Calculated properties

| formula | system | theory | remark | result |
|---|---|---|---|---|
| gaseous CoCp(vtms) | name: (cyclopentadienyl)(vinyltrimethylsilane)cobalt | B2GP-PLYP-D3(BJ)//ωB97X-D3(BJ) | not checked against measurements; spin-contaminated; a ground state's spin is unsure | adiabatic ionisation energy 6.39 eV |
| gaseous CoCp(C2Me2) | name: (2-butyne)(cyclopentadienyl)cobalt | ωB97M-V//ωB97X-D3(BJ) | not checked against measurements; a ground state's spin is unsure | adiabatic ionisation energy 6.52 eV; vertical first electron affinity 0.30 eV; EA (adiabatic) 0.62 eV |